PBE+D3(BJ) run on SbSI [Pnma], +2.25% uniaxial strain along [001], other dimensions held finished: electron effective mass = 0.35 m0
PBE+D3(BJ) run on GaInSe₂ [P6₃mc] finished: electron effective mass = 0.08 m0
GGA-PBEsol run on antifluorite sodium selenide, +2% biaxial strain in the (110) plane, other dimensions held finished: electron effective mass = 0.23 m0
GGA-PBEsol run on HfO₉Pb₃Ti₂ [Cmmm] finished: electron effective mass = 0.71 m0